With r2SCAN+rVV10, we obtain for the reaction La-O + CH3OH → La-OCH3 + H-O of one molecule with one La-O bond in amorphous La2Si2O7 network (at one 2.64 Å bond picked as typical, with the attacked La bonded to 8 O, and the leaving O to 1 Si and 3 La at angles of 94°, 98° and 113° to the bond) (remark: barely checked against measurements; a learned potential made the glass; other bonds change too; probably about 0.2 eV too low, to judge by coupled cluster on molecules; the search is unsure in glasses with a metal) a transition-state energy relative to the gas-phase molecule and pristine glass of 1.83 eV and a barrier to reaction from the molecule's energetically most favourable state beside the bond of 1.14 eV.
With PBE0-D3(BJ) on r2SCAN+rVV10 geometries, we obtain for the reaction Se-Se + CH3OH → Se-OCH3 + H-Se of one molecule with one Se-Se bond in amorphous GeSe2 network (at one 2.36 Å bond picked for a low transition state, with the attacked Se bonded to 1 Ge and 1 Se, and the leaving Se to 1 Se and 1 Ge at an angle of 101° to the bond) (remark: barely checked against measurements; a learned potential made the glass; probably about 0.2 eV too low, to judge by coupled cluster on molecules; a higher saddle may lie on the way) a transition-state energy relative to the gas-phase molecule and pristine glass of 1.44 eV and a barrier to reaction from the molecule's energetically most favourable state beside the bond of 1.76 eV.
With r2SCAN on r2SCAN+rVV10 geometries, we obtain for the reaction Sn-O + HBr → Sn-Br + H-O of one molecule with one Sn-O bond in amorphous SnO2 network (at one 2.05 Å bond picked as typical, with the attacked Sn bonded to 6 O, and the leaving O to 3 Sn at angles of 102° and 130° to the bond) (remark: barely checked against measurements; a learned potential made the glass; other bonds change too; probably about 0.2 eV too low, to judge by coupled cluster on molecules; the search is unsure in glasses with a metal; includes a lasting rearrangement of the glass) a transition-state energy relative to the gas-phase molecule and pristine glass of 5.38 eV.
Calculations on the reaction Hf-O + H2 → Hf-H + H-O of one molecule with one Hf-O bond in amorphous HfAl2O5 (at one 2 Å bond picked as typical, with the attacked Hf bonded to 7 O, and the leaving O to 1 Al and 2 Hf at angles of 103° and 121° to the bond) with r2SCAN+rVV10 (remark: barely checked against measurements; a learned potential made the glass; probably about 0.2 eV too low, to judge by coupled cluster on molecules; the search is unsure in glasses with a metal; the attacked bond doesn't fully break) yield a transition-state energy relative to the gas-phase molecule and pristine glass of 2.22 eV.
Calculations on the reaction Si-O + HCl → Si-Cl + H-O of one molecule with one Si-O bond in BPSG (Si28B6P4O75 model, Si:B:P = 14:3:2) (at one 1.62 Å bond picked for a low transition state, with the attacked Si bonded to 4 O, and the leaving O to 2 Si at an angle of 137° to the bond) with rev-vdW-DF2 on r2SCAN+rVV10 geometries (remark: barely checked against measurements; the glass is a bond-switching model; probably about 0.2 eV too low, to judge by coupled cluster on molecules; a higher saddle may lie on the way) yield a transition-state energy relative to the gas-phase molecule and pristine glass of 0.71 eV and a barrier to reaction from the molecule's energetically most favourable state beside the bond of 1.21 eV.
Calculations on the reaction O-AlEt2* + O3 → O-AlEt(OOOEt)* (oxidant's insertion; following O-H* + AlEt3 → O-AlEt2* + C2H6; the grafted Al is bonded to one O and one OH of the surface) on hydroxylated α-cristobalite SiO2(101) with 4.9 single silanols per nm² (1.63 nm² cell) with rev-vdW-DF2//r2SCAN+rVV10 (remark: not checked against measurements; a barrierless path may exist; a lower path may exist; a spin crossing wasn't calculated; its electronic state is in doubt; one determinant describes ozone poorly) yield a saddle-point energy relative to the separated reactants of -1.04 eV and a reverse activation barrier Ea(rev) of 2.52 eV.
With r2SCAN+rVV10, we obtain for the reaction Si-N + HBr → Si-Br + H-N of one molecule with one Si-N bond in amorphous Hf2Si2O5N2 network (at one 1.75 Å bond picked for a low transition state and as typical, with the attacked Si bonded to 2 O and 2 N, and the leaving N to 3 Si at angles of 110° and 120° to the bond) (remark: barely checked against measurements; a learned potential made the glass; other bonds change too; probably about 0.2 eV too low, to judge by coupled cluster on molecules; the search is unsure in glasses with a metal; the attacked bond doesn't fully break; a higher saddle may lie on the way) a transition-state energy relative to the gas-phase molecule and pristine glass of 1.78 eV.
Calculations on the reaction Si-O + H2S → Si-SH + H-O of one molecule with one Si-O bond in CH2-bridged OSG (SiCOH) with CH2 at 25% of the bridging sites (modeled as Si32C16O48H32) (at one 1.64 Å bond picked for a low transition state, with the attacked Si bonded to 3 O and 1 C, and the leaving O to 2 Si at an angle of 135° to the bond) with r2SCAN+rVV10 (remark: barely checked against measurements; the glass is a bond-switching model; probably about 0.2 eV too low, to judge by coupled cluster on molecules) yield a transition-state energy relative to the gas-phase molecule and pristine glass of 1.43 eV and a barrier to reaction from the molecule's energetically most favourable state beside the bond of 1.59 eV.
With PBE0-D3(BJ) on r2SCAN+rVV10 geometries, we obtain for the reaction Y-O + NH3 → Y-NH2 + H-O of one molecule with one Y-O bond in amorphous Y2O3 network (at one 2.19 Å bond picked for a low transition state, with the attacked Y bonded to 6 O, and the leaving O to 3 Y at angles of 113° and 124° to the bond) (remark: barely checked against measurements; a learned potential made the glass; other bonds change too; probably about 0.2 eV too low, to judge by coupled cluster on molecules; the search is unsure in glasses with a metal; the attacked bond doesn't fully break; includes a lasting rearrangement of the glass) a transition-state energy relative to the gas-phase molecule and pristine glass of -0.28 eV.
With RPBE//r2SCAN+rVV10, we obtain for the etch step (*N)2(*NH)Si(NH2) + HF(g) + NH3(g) → (*N)2(*NH)SiF + NH3(g) + NH3(g) (HF replacing NH2, with NH3 as the proton's relay) on a-Si3N4 with 4.3 NH2/nm² and 4.3 NH/nm² (at the Si that starts bonded to N at 1.71, N at 1.71, N at 1.81 and N at 1.85 Å, whose 1.71 Å bond breaks, 1.16 nm² cell) (remark: r2SCAN+rVV10 missed its lab check on barriers; its edge-sharing tetrahedra may be unusually reactive; one patch of a glass that a learned potential made; one site of one small amorphous model; the surface is metastable, as it has a lower form) a relative TS energy (separated reactants = 0) of 0.33 eV and a backward barrier from the surface-bound products of 1.50 eV.
With r2SCAN+rVV10, we obtain for the reaction Si-H + HBr → Si-Br + H2 of one molecule with one Si-H bond in amorphous hydrogenated silicon carbide (a-SiC:H) containing 42 at.% hydrogen (Si40C44H60 model) (at one 1.49 Å bond picked for a low product, with the attacked Si bonded to 1 H and 3 C, and the leaving H to 1 Si) (remark: barely checked against measurements; the glass is a bond-switching model; probably about 0.2 eV too low, to judge by coupled cluster on molecules) a transition-state energy relative to the gas-phase molecule and pristine glass of 0.70 eV and a barrier to reaction from the molecule's energetically most favourable state beside the bond of 0.45 eV.
With r2SCAN+rVV10, we obtain for the reaction Si-H + H2 → Si-H + H2 of one molecule with one Si-H bond in hydrogenated a-SiCN containing 21 atom % H (Si46N32C26H28 supercell) (at one 1.49 Å bond picked as typical, with the attacked Si bonded to 1 H, 1 N and 2 C, and the leaving H to 1 Si) (remark: barely checked against measurements; the glass is a bond-switching model; other bonds change too; this glass's gap and easiest reactions may be those of defects; probably about 0.2 eV too low, to judge by coupled cluster on molecules) a transition-state energy relative to the gas-phase molecule and pristine glass of 2.53 eV and a barrier to reaction from the molecule's energetically most favourable state beside the bond of 2.39 eV.